DFT results

crystal	symmetry	case	method	remark	smallest-magnitude principal value of the ²⁹Si hyperfine tensor [MHz]	intermediate-magnitude principal value of the ²⁹Si hyperfine tensor [MHz]	silicon-29 hyperfine interaction along the principal axis of strongest coupling [MHz]
4H-silicon carbide	P6<sub>3</sub>mc, no. 186	Pd substituting for Si (PdSi), 4H polytype, charge +1, spin 1/2, on the hexagonal site of Si, about C3v symmetry, nucleus: Si with 4 C at 1.88 to 1.89 Å, 4.63 Å from the atom with the most spin, mean of 3 alike	HSE	the isotropic part lacks core polarization	-2.89	-3.00	-5.11